Simulation summary

formula & space group & method & remark & enthalpy of mixing ΔH$_{mix}$ from the P1 end members Cs$_{2}$H$_{2}$SSe and Cs$_{2}$H$_{2}$TeSe [meV atom⁻¹] \\
\hline
Cs₄H₄TeSSe₂ & Cm, no. 8 & r2SCAN meta-GGA & doubtful: the cell and its end members may not have kept one structure & 1.326 \\